Simulation summary

According to PET-MAD-S 1.6 (machine-learned potential), Sc₃S₄ (I4/mmm) (-1.6% biaxial strain in the (100) plane) has a V/N of 19.3 Å³ per atom.